First-principles data

The reaction O-[C3H9Si]* + Mo(NMe2)4 → O-Mo(NMe2)3* + [C3H9Si]NMe2 (Mo(NMe2)4 = tetrakis(dimethylamido)molybdenum) at a full inhibitor layer of (dimethylamino)trimethylsilane (bound by SiMe3(NMe2) + H* → SiC3H9* + C2H7N; 2.7 per nm²), less one molecule per cell, on a-Al2O3 with an OH site density of 7.2 sites/nm² (in-plane cell area 1.11 nm²) was studied in r²SCAN+rVV10 (remark: an unconfirmed saddle; one patch of a glass that a learned potential made; the slab has a lower form), where its transition-state Bader charge of the reacting O atom equals -1.63 e, its transition-state Bader charge of the reacting Si atom equals 2.86 e, its transition-state Bader charge of the reacting Mo atom equals 1.90 e and its transition-state Bader charge of the reacting N atom equals -1.22 e.
Within r²SCAN+rVV10, the reaction aniline → NHPh* + H* (by N-H scission) on a-HfO2 (F coverage: 6.7 nm⁻²) (in-plane cell area 1.19 nm²) (remark: one patch of a glass that a learned potential made; the slab has a lower form) is found to have a transition-state Bader charge of the reacting O atom of -1.33 e, a transition-state Bader charge of the reacting Hf atom of 2.72 e, a transition-state Bader charge of the reacting N atom of -1.28 e and a transition-state Bader charge of the reacting H atom of 0.55 e.
Within r²SCAN+rVV10, the reaction O-H* + AsH3 → O-AsH2* + H2 on a-SiO2 with an OH site density of 4.1 sites/nm² (in-plane cell area 1.45 nm²) (remark: one patch of a glass that a learned potential made; the slab has a lower form) is found to have a transition-state Bader charge of the reacting O atom of -1.50 e and a transition-state Bader charge of the reacting As atom of 1.14 e.